formula & space group & theory & remark & magnetic moment [μB per atom] \\
\hline
tetragonal Na$_2$LiVO$_4$ & I$\bar{4}$, no. 82 & r²SCAN & - & 0.00 \\
orthorhombic Pd$_2$C & Amm2, no. 38 & r²SCAN & - & 0.00 \\
cubic Mn$_7$Rh$_8$P & Pm$\bar{3}$m, no. 221 & r²SCAN+rVV10 & - & 1.93 \\
trigonal ZnSnS & P$\bar{3}$m1, no. 164 & r²SCAN+rVV10 & - & 0.00 \\
cubic Ti$_2$Fe$_3$IrSi$_2$ & Pn$\bar{3}$m, no. 224 & r²SCAN & - & 0.00 \\
monoclinic InMoO$_6$ & C2/m, no. 12 & r²SCAN+rVV10 & the magnetic order is undecided & 0.06 \\
CoSnWO6 & Pbcn & r²SCAN+U+rVV10 & the magnetic order is undecided & 0.33 \\
tetragonal Sc$_2$Ag & I4/mmm, no. 139 & r²SCAN & the magnetic order is undecided & 0.56 \\
monoclinic La$_2$TiO$_5$ & P2$_1$/c, no. 14 & r²SCAN & - & 0.00 \\
trigonal ZnMnCrTe$_3$ & P3m1, no. 156 & r²SCAN+rVV10 & - & 0.08 \\
cubic Cr$_2$ZnGe & F$\bar{4}$3m, no. 216 & r²SCAN & - & 0.04 \\
ScTh2PN2S & R3m & r²SCAN & - & 0.00 \\
orthorhombic KAu$_3$GeS$_4$ & P2$_1$2$_1$2$_1$, no. 19 & r²SCAN & - & 0.00 \\
TiO2(CO2) & C2 & r²SCAN+rVV10 & - & 0.00 \\
YVNi & P-4m2 & r²SCAN & - & 0.00 \\
orthorhombic Sc$_3$Ge$_2$ & Cmme, no. 67 & r²SCAN & - & 0.00 \\